Simulation summary

Compound; Symmetry; Functional; Remark; Result
NaLaTi2Bi2O2; P4/nmm; r2SCAN+rVV10; -; "largest atomic moment 0.56 μB; magnetisation 0.00 T; size of the spin polarisation at Fermi level 0.00 %; lead of parallel spins over the best other order -34 meV per magnetic atom"
NiFe₈Te₈; Cmm2; r2SCAN meta-GGA; -; "largest atomic moment 3.03 μB; magnetisation 0.00 T; size of the spin polarisation at Fermi level 0.00 %; lead of parallel spins over the best other order -107 meV per magnetic atom"
Co₃Ni; P4/nmm; r2SCAN meta-GGA; -; "largest atomic moment 2.00 μB; magnetisation 1.70 T; size of the spin polarisation at Fermi level 66 %; lead of parallel spins over the best other order 16 meV per magnetic atom"
HfTiAl₂; I4/mmm; r2SCAN meta-GGA; -; "largest atomic moment 0.47 μB; magnetisation 0.00 T; size of the spin polarisation at Fermi level 0.00 %; lead of parallel spins over the best other order -9 meV per magnetic atom"
CoIr₂; P6₃/mmc; r2SCAN meta-GGA; -; "largest atomic moment 2.08 μB; magnetisation 0.00 T; size of the spin polarisation at Fermi level 0.00 %; lead of parallel spins over the best other order -87 meV per magnetic atom"
Ba₈ScHf₃Ta₄O₂₄; P3m1; r2SCAN meta-GGA; the magnetic order is undecided; "largest atomic moment 0.18 μB; magnetisation 0.02 T; lead of parallel spins over the best other order 0.0 meV per magnetic atom"
GdAg₇V₈O₈F₃₂; P1; r2SCAN meta-GGA; the magnetic order is undecided; "largest atomic moment 6.86 μB; magnetisation 0.15 T; lead of parallel spins over the best other order 0.0 meV per magnetic atom"
Ni15InAlSi7O32; Cm; r2SCAN+U; -; "largest atomic moment 1.71 μB; magnetisation 0.00 T; lead of parallel spins over the best other order -3 meV per magnetic atom"
Sr3CuO2(O2)2; P21/c; r2SCAN+U+rVV10; -; "largest atomic moment 0.57 μB; magnetisation 0.00 T; lead of parallel spins over the best other order -153 meV per magnetic atom"
CeNi3; R-3m; r2SCAN+rVV10; the magnetic order is undecided; "largest atomic moment 0.16 μB; magnetisation 0.02 T; size of the spin polarisation at Fermi level 17 %; lead of parallel spins over the best other order 0.0 meV per magnetic atom"
V4Si4O13; P-1; r2SCAN+U; -; "largest atomic moment 2.21 μB; magnetisation 0.00 T; lead of parallel spins over the best other order -10 meV per magnetic atom"
Zr₂₆Ni₂₇Sn₂₆Sb; F4̄3m; r2SCAN meta-GGA; -; "largest atomic moment 0.27 μB; magnetisation 0.00 T; lead of parallel spins over the best other order -8 meV per magnetic atom"